[HSE06] Ge1 O4 Sn1(001) in C2/m, 7.4 Å thick film: ionization potential = 9.47 eV
[PBEsol] InAl8 intermetallic in I4/mmm, (001) surface plane, 6.0 Å thick film: work function = 4.47 eV
[r²SCAN] ScRhPt2 intermetallic in C2/m: bulk modulus = 216 GPa
[PBEsol] MoAl5 intermetallic in P6322, Ti_{Al} (site 3 of 3), 1 out of 30: density of states within about 0.4 eV of the Fermi level = 0.255 states/eV per atom